- AlB3Sb2As2 (Cmm2): DFT (r2SCAN) (remark: doubtful: it includes the strain energy of another functional's geometry) ΔE_mix vs. P-43m AlB₃Sb₄ and P-43m AlB₃As₄ 53.98 meV/atom
- rhombohedral AlB₃SbAs₃ (R3m): PBEsol+D3 (remark: doubtful: it includes the strain energy of another functional's geometry) ΔE_mix vs. P-43m AlB₃Sb₄ and P-43m AlB₃As₄ 35.20 meV/atom